Computed values

1. ordered Zn0.5Hg0.5In2S4 (space group F-43m, #216): PET-OMAD-S (machine-learned potential) bulk elastic modulus 71 GPa
2. MoNbS4, 2D sheet: r²SCAN+rVV10 E_vac − EF 6.18 eV
3. AlSb (space group Cmcm, #63): PBE+D4+SOC mean density of states in a window of roughly ±0.2 eV centred on EF 0.335 states/eV per atom, Fermi velocity averaged over the Fermi surface 8.291 10⁵ m/s
4. VO2(R), (001) face, d_slab = 6.8 Å: DFT-LDA average distance from each atom to its closest neighbor 1.817 Å, film thickness measured between the outermost atomic centers 5.452 Å, smallest interatomic separation 1.752 Å
5. CdCl2, Sb-on-Cd substitution (Sb_Cd) in a sheet, x_Sb = 25%: r2SCAN meta-GGA CBM depth below vacuum 4.32 eV
6. Ag3AuS2 (space group R32), (0001) surface, 5.5 Å film: LAK (remark: doubtful: it includes the strain energy of another functional's geometry) γ_surf 0.59 J/m^2
7. NdLaH6 (space group R-3m, #166), Y-on-Nd substitution (Y_Nd), substitution level 1/4: WC net μ_spin per cell 9.469 μB, highest spin moment of any atom 3.190 μB
8. Al3Zn2 (space group Immm, #71), (001) face, d_slab = 21.2 Å: DFT (PBEsol) average distance from each atom to its closest neighbor 2.765 Å, film thickness measured between the outermost atomic centers 19.62 Å, smallest interatomic separation 2.736 Å